First-principles data

HSE06 predicts that C on O's site next to Ca on Hf's site in monoclinic HfO2 in P21/c (charge 0, spin 1, on the O site with 3 Hf at a mean 2.08 Å, about C1 symmetry, nucleus: Ca with 6 O at 2.16 to 2.36 Å and 1 C at 2.42 Å, part of the defect, 2.42 Å from the atom with the most spin) (remark: the isotropic part lacks core polarization) has a principal ⁴³Ca hyperfine value (smallest in size) of 1.21 MHz, a principal ⁴³Ca hyperfine value (middle in size) of 1.54 MHz and a principal ⁴³Ca hyperfine value (largest in size) of -2.14 MHz.

HSE06 predicts that a nearest-neighbor Ca(Al)–Zr(Al) pair in corundum (Al2O3) (charge +1, spin 1/2, about C1 symmetry, nucleus: Ca with 6 O at 2.06 to 2.40 Å, part of the defect, 4.08 Å from the atom with the most spin) (remark: the isotropic part lacks core polarization) has a principal ⁴³Ca hyperfine value (smallest in size) of -8.83 MHz, a principal ⁴³Ca hyperfine value (middle in size) of -8.85 MHz and a principal ⁴³Ca hyperfine value (largest in size) of -19.5 MHz.